Calculated properties

| formula | symmetry | theory | remark | result |
|---|---|---|---|---|
| monoclinic PScSe<sub>3</sub> | P2<sub>1</sub>/m, monoclinic | PBEsol | - | average distance from the P site to its 6 nearest neighbors 2.610 Å |
| monoclinic NaPS<sub>2</sub> | C2/c, monoclinic | PET-OMat-S (machine-learned potential) | without LO-TO splitting | top zone-centre optical mode 464 cm⁻¹ |